Simulation summary

Formula & Space group & System & Method & Remark & Result \\
\hline
Si–Si bond cleavage in the silicon cluster model SiH3-SiH3 by HF in water & - & 4 extra explicit H2O, [etchant] = 1 M, associative pathway & B3LYP-D4/C-PCM & this method missed its lab check; a structure keeps a stray imaginary mode & G(top) − G(bottom) at 25 °C for the two points that set the ωB97M-V barrier 118.3 kJ mol⁻¹ \\
Al(dmap)I2 adsorbed on Al-terminated NiAl(100) & - & dmap: 1-dimethylamino-2-propoxide & optB88-vdW//rev-vdW-DF2 & the same calculation in rev-vdW-DF2 missed its lab check on binding energies; some starts fell apart, so it may be short-lived & harmonic Gibbs free energy of adsorption at 10 Pa and 200 °C -1.59 eV; harmonic Gibbs free energy of adsorption at 10 Pa and 300 °C -1.29 eV; harmonic Gibbs free energy of adsorption at 10 Pa and 400 °C -0.99 eV \\
anatase TiO2 & - & Y replacing Ti adjacent to Mg replacing Ti, q = -1 & r²SCAN & such values missed their lab check & O 1s XPS binding energy shift from the pristine host (initial-state approximation, one atom 3.2 Å away from the defect center) -0.23 eV; O 1s XPS binding energy shift from the pristine host (initial-state approximation, one atom 3.7 Å away from the defect center) -0.20 eV; O 1s XPS binding energy shift from the pristine host (initial-state approximation, one atom 4.1 Å away from the defect center) -0.22 eV; O 1s XPS binding energy shift from the pristine host (initial-state approximation, one atom 5.9 Å away from the defect center) 0.30 eV \\
hydroxylated monoclinic ZrO2(-111), with 4.5 bridging OH per nm² & - & N atom (bonded to 3 Si, and to Zr of the surface) of intact adsorbed trisilylamine, coverage 0.75 per nm² & PBEsol ΔSCF on r²SCAN+rVV10 geometries & its lab check passed, but had no case like this & N 1s BE (vs. E_vac of the adsorbate-free surface, one-point calibration to experiment) 402.22 eV \\
alpha-Al2O3 & - & As replacing Al, μ_tot(q = 0) = 0 μB, μ_tot(q = -1) = 1 μB & r²SCAN & such values missed their lab check & emission FWHM at 0 K for hole capture in charge state -1 0.61 eV \\
AlP:Cd (F-43m, [Cd] = 1.5×10²¹ cm⁻³, 6.25% of the Al sublattice) & - & periodic charge-neutral doping, pristine r2SCAN lattice constants, SOC not included & TASK on r²SCAN geometries & not checked against measurements & doping-induced shift of the lowest VBM-derived level -0.511 eV; spectral weight of the lowest sublevel of the split valence band edge 19 %; dopant-induced energy shift of the second-lowest-lying state split from the valence-band edge 0.240 eV; spectral weight of the second-lowest VBM-derived level 77 % \\
the gas-phase dissociative ionization e⁻ + NbF4(NCO) → NbF3(NCO) + F⁺ + 2 e⁻ & - & - & CCSD(T)//ωB97X-D3(BJ) & not checked against measurements & 0 K thermochemical threshold energy 22.55 eV \\
the gas-phase dissociative electron attachment e⁻ + WOCl4(thf) → WCl4(thf)⁻ + O & - & thf: tetrahydrofuran & r²SCAN-D4//ωB97X-D3(BJ) & not checked against measurements & 0 K thermochemical threshold energy 4.56 eV \\
ferroelectric Pca2_1 Hf0.5Zr0.5O2(001) film sandwiched between Mo(110) electrodes under short-circuit conditions & - & 8 cation planes thick, ordered alloy, bcc Mo strained to fit the film, abrupt single-domain model, polarization counted from cubic fluorite, with Ti in place of the metal of the electrode's first plane at its top interface, at the bottom electrode & PBEsol on r²SCAN+rVV10 geometries & the same calculation in r2SCAN+rVV10 missed its lab check; a band edge is near the Fermi level in r2SCAN+rVV10, so carriers may spill into the film; electrons in the film probably pin an interface's barrier; includes any change in the interface's bonding & n-type Schottky barrier for P away from the electrode relative to P toward it -0.16 eV \\
formation of [Fe(C10H12N2O8)(OH)]²⁻(aq) and H⁺(aq) from [Fe(C10H12N2O8)(H2O)]⁻(aq) & - & ligand, in any protonation state: ethylenediaminetetraacetate & LC-ωPBE-D3(BJ)/SMD//B3LYP-D4 with no outer waters and a literature proton hydration energy & the same calculation in ωB97M-V/SMD missed its lab check; the method's mean absolute error on like measurements is 4.1 log units & acid dissociation constant (pKa) at 25 °C 14.2 \\
a-InGaZnO (In:Ga:Zn = 10:1:1) & - & Ga atom (with a share of the trapped electrons; neighbours O at 1.84, 1.88 and 1.94 Å; nearest metal In at 2.90 Å; 1.72 Å from the defect) at an O vacancy (charge 0; the missing O was bonded to 3 In and 1 Ga; nearest metals Ga at 1.7 Å, In at 1.9 Å, In at 2.4 Å, In at 2.9 Å and In at 3.5 Å) & HSE06 ΔSCF on r²SCAN geometries & not checked against measurements; a learned potential made the glass & Ga 2p chemical shift in binding energy, referenced to the average of all Ga sites in the defect-free film -0.37 eV \\
PbZrO3 & Pbam & Nb replacing Pb, 4h position coordinated to 8 O (mean distance 2.73 Å), μi referenced to the elemental phases & HSE06 & a hybrid suits this metal reservoir poorly; not checked against measurements & formation energy ΔEf with the Fermi level at the center of the bandgap -2.66 eV; defect charge state q (EF at midgap) 3 e; defect formation energy of the +3 charge state for EF at the valence band edge -8.55 eV; defect formation energy of the +2 charge state for EF at the valence band edge -5.88 eV; defect formation energy of the +1 charge state for EF at the valence band edge -3.10 eV \\
CoSi2 & Fm-3m & self-supporting film (orientation (110), thickness 1.13 nm), slab of 6 atomic layers, ordered H adlayer (5 atoms/nm²) on the top surface, 300 K, transport along [1-10] & r²SCAN & not checked against measurements & G_ball/W (ΔEF = -0.2 eV) 8.23 G₀/nm; G_ball/W (ΔEF = -0.1 eV) 9.15 G₀/nm; G_ball/W (ΔEF = +0.1 eV) 9.89 G₀/nm; G_ball/W (ΔEF = +0.2 eV) 8.89 G₀/nm \\
B/La co-doped rocksalt AlN with 8.33% B and 8.33% La on the cation sites & - & cell and ions relaxed to zero stress, single Al40B4La4N48 SQS cell & r²SCAN+rVV10 & this method missed its lab check & ΔE vs. wurtzite (B4) 425.2 meV per formula unit \\
N2O on MeCp-covered Ir(111) (MeCp coverage 1.9 nm⁻²) & - & in-plane cell area 1.61 nm² & rev-vdW-DF2 & - & d_min(N–Ir), adsorbate N to surface Ir 2.01 Å; d_min(O–Ir), adsorbate O to surface Ir 2.06 Å; intra-adsorbate N–N bond length 1.21 Å; N-O bond length of the adsorbed species 1.37 Å \\
BN & - & N recoil, hexagonal BN structure, atom with 3 B neighbours, 192 atoms at 0 K, lattice from r2SCAN+rVV10, recoil direction [-0.1 -0.52 0.62 1] (77° from a bond), passing 1.2 Å from the B atom 3.0 Å along the path & r²SCAN molecular dynamics & - & maximum kinetic energy of any atom other than the PKA at a recoil energy of 11.9 eV 1.2 eV; maximum kinetic energy of any atom other than the PKA at a recoil energy of 14.3 eV 1.4 eV; maximum kinetic energy of any atom other than the PKA at a recoil energy of 17.2 eV 1.5 eV; maximum kinetic energy of any atom other than the PKA at a recoil energy of 20.6 eV 1.8 eV; maximum kinetic energy of any atom other than the PKA at a recoil energy of 22.6 eV 1.7 eV; maximum kinetic energy of any atom other than the PKA at a recoil energy of 24.8 eV 1.7 eV \\
zinc-blende InP & F-43m & Mg on In's site next to P on In's site, charge 0, C1 symmetry, local vibrational mode: the 5th highest of 12 found about its light atoms, mostly of atoms other than the defect's P and Mg, in a phonon gap & r²SCAN & its lab check passed, but had no case like this; further local modes may be missing & wave number within the harmonic approximation 274 cm^-1; harmonic wavenumber ν̃ of the ²⁶Mg-labelled defect (²⁶Mg replacing ²⁴Mg) 274 cm^-1 \\
Ga,P-codoped polar orthorhombic Hf0.5Zr0.5O2 (Pca2₁) with 3.12% Ga and 3.12% P on the cation sites & - & cell and ions relaxed to zero stress, single Hf15Zr15GaPO64 SQS cell & r²SCAN & not checked against measurements & BH 186 GPa; VRH shear modulus 93 GPa \\
the first transition state in the aqueous cleavage of the Si-N bond of Si(OH)3-N(SiH3)2 (a cluster model of silicon nitride) by acetic acid & - & 3 further explicit waters, etchant at 1 mol/L, associative path; at this point: Si-O forms & B3LYP-D4/C-PCM & - & Si-N bond distance (bond to the leaving group) 1.831 Å; modulus of the imaginary frequency ωi 39 cm^-1; interatomic distance r(Si-O) for the developing bond 2.840 Å; attack angle relative to the bond to the leaving group 170 degrees \\
reaction CoCp(CO)2* → Co(cyclo[CCHCHCHCH])(CO)2* + H* on Co/Si-terminated CoSi(100) precovered with 14.1 Si per nm² & - & in-plane cell area 1.56 nm² & r²SCAN+rVV10//rev-vdW-DF2 & the same calculation in rev-vdW-DF2 missed its lab check on clean surfaces' barriers; the barrier may be too high, as the path starts above the reactants' lowest state; the surface itself rearranges; the slab's lower magnetic state isn't used; it binds differently on the clean surface & transition-state energy relative to that on the clean surface, both referenced to the gas phase 2.50 eV \\
ordered Hf0.5Zr0.5O2 & Pc & Sr replacing Hf adjacent to C replacing O, polar orthorhombic phase, Hf and Zr in alternate (001) planes, charge -1, at a 3-fold site of O, C1 symmetry, local vibrational mode: the 2nd highest of 2, an asymmetric Hf-C-Zr stretch & RPBE at r²SCAN's lattice & its lab check passed, but had no case like this; may lie within the host's longitudinal optical band & wave number within the harmonic approximation 776 cm^-1 \\
amorphous Si-O-C network in which 9% of the atoms are C and none are H (model stoichiometry Si42C10O64) & - & reaction Si-O + HBr → Si-Br + H-O of one molecule with one Si-O bond, molecule in place ahead of cleavage of one typical 1.67 Å bond, between the attacked Si center with 3 O and 1 C ligands and a leaving O shared by 2 Si at an angle of 131 degrees & r²SCAN+rVV10 & the glass is a bond-switching model & net Bader charge of the silicon atom under attack 3.09 e; leaving O Bader charge -1.62 e; q_Bader(Br of the molecule) -0.30 e; net atomic charge of the transferred H from Bader analysis 0.28 e \\
MoN & Pnma & interstitial Pd & optB86b-vdW on r²SCAN geometries & not checked against measurements; the perfect host can distort, which makes this less sure; it pushes an atom of N off its site & solution energy of Pd relative to bulk Pd 7.59 eV \\
O vacancy in the near-interface region of amorphous Al2O3 on a single WSe2 layer & - & site in the amorphous Al2O3 film, 2.5 Å off interface 2, CN = 3 (Al) & HSE06+D3(BJ) & one site in one model; not converged with the cell's size; a lower structure may be missing; this method missed its lab check & ε(+2/0) − E_VBM (monolayer WSe2) 0.46 eV; (+2/0) transition level below the conduction band minimum of monolayer WSe2 1.29 eV; +2/0 trap level above the valence band edge of amorphous Al2O3 2.71 eV; separation between the amorphous Al2O3 conduction-band edge and the +2/0 trap level, EC − Et 2.73 eV \\